First-principles data

We ran GAM on HfCl2IBr [No. 7] and found that its calculated band gap is 2.73 eV.
We ran HLE17 on Ca2In3GaTe8 [Pm] and found that its calculated band gap is 1.09 eV.
We ran HSE03+SOC on Au2TeS [No. 36] (remark: doubtful: it relaxed to a cell whose proportions differ from the given one's by over 8%) and found that its calculated band gap is 0.00 eV.
When Zn2SnTe3Se [Cm] is calculated with PBEsol, the formation energy is -0.30 eV/atom.
We ran PBEsol on TiFeIrZn [F-43m] and found that its net magnetic moment is 0.20 μB/atom.
When InAl3P3As [No. 160] is calculated with PET-OMat-S (machine-learned potential), the formation energy is -0.47 eV/atom.
We ran r2SCAN on PtZnAg2 [No. 99] and found that its resistivity times mean free path, ρλ (in the basal plane) is 10.61 10⁻¹⁶ Ω m² and its resistivity times mean free path, ρλ (along c) is 11.03 10⁻¹⁶ Ω m².
We ran PBEsol+DMFT on Rb2VI3F [No. 71] and found that its largest lasting moment of a d shell in the paramagnet is 2.992 μB and its largest instantaneous moment of a d shell is 3.043 μB.